Calculated properties

Compound & System & Functional & Remark & ⁶⁷Zn NMR quadrupolar coupling parameter C_Q [MHz] & Quadrupolar asymmetry parameter ηQ \\
\hline
non-crystalline InGaZnO4 formed by cooling at 3 kelvin per picosecond & Zn atom (bonded to 4 O; 2.54 Å from the defect) at interstitial H (charge +1; as a hydroxyl; nearest metals Zn at 2.4 Å, Zn at 2.5 Å, In at 2.7 Å, Ga at 2.7 Å and Zn at 2.8 Å) & DFT (r2SCAN) & such values missed their lab check; a learned potential made the glass; includes a lasting rearrangement of the glass & -15.8 & 0.67 \\